First-principles data

Formula & Case & Method & Remark & Result \\
\hline
*CHCCHCCF2 → *CCCHCCF2 + *H on theta-CuAl2(001) (Al-terminated) & - & r²SCAN+rVV10//rev-vdW-DF2 & the same calculation in rev-vdW-DF2 missed its lab check & activation energy from the adsorbed reactant 1.40 eV; saddle-point energy with respect to the gaseous reactant -2.74 eV \\
the reaction CH3CH2I* → C2H5* + I* on Ru(0001) & - & RPBE//rev-vdW-DF2 & further bonds break past the saddle & activation energy from the adsorbed reactant 0.16 eV; saddle-point energy with respect to the gaseous reactant -0.28 eV \\
MoO2Cl2(a) → MoO2Cl(a) + Cl(a) on the Mo(321) surface with a preadsorbed oxygen density of 10.8 atoms/nm² & slab cell with a surface area of 1.11 nm² & rev-vdW-DF2 & this method missed its lab check on clean surfaces' barriers; the layer rearranges into a higher form than its reference, and a lower one may exist; an adsorbed state may be short-lived; further bonds break past the saddle & activation energy from the adsorbed reactant 0.18 eV \\
the reaction CHCCHCHCCH* → CHCCHCHC* + CH* on W(110) & - & optB88-vdW//rev-vdW-DF2 & the same calculation in rev-vdW-DF2 missed its lab check & activation energy from the adsorbed reactant 1.05 eV; saddle-point energy with respect to the gaseous reactant -7.19 eV \\
dissociation of adsorbed Si3H8 into SiH3SiH2SiH2* and H* on Si-terminated NbSi2(10-12) & - & optB88-vdW//rev-vdW-DF2 & the same calculation in rev-vdW-DF2 missed its lab check; it probably has a faster way to split & activation energy from the adsorbed reactant 0.05 eV; saddle-point energy with respect to the gaseous reactant -1.07 eV \\
the reaction Hacac* → acac* + H* on Co/Si-terminated CoSi(100) & Hacac: acetylacetone (enol), acac: acetylacetonate & rev-vdW-DF2 & this method missed its lab check & activation energy from the adsorbed reactant 0.64 eV; saddle-point energy with respect to the gaseous reactant -0.99 eV \\
reaction Ir(cod)(Cp)* → Ir(cod)* + (Cp)* on Ir(211) & cod: 1,5-cyclooctadiene & RPBE//rev-vdW-DF2 & the path may rise further; only an estimate, as no saddle converged; the top lies below the separated reactants or products & activation energy from the adsorbed reactant -0.18 eV; saddle-point energy with respect to the gaseous reactant -0.11 eV \\
O-transfer step from adsorbed CH2CO to the Rh(111) surface, CH2CO* → CH2C* + O* & - & optB88-vdW//rev-vdW-DF2 & the same calculation in rev-vdW-DF2 missed its lab check & activation energy from the adsorbed reactant 1.34 eV; saddle-point energy with respect to the gaseous reactant -0.37 eV \\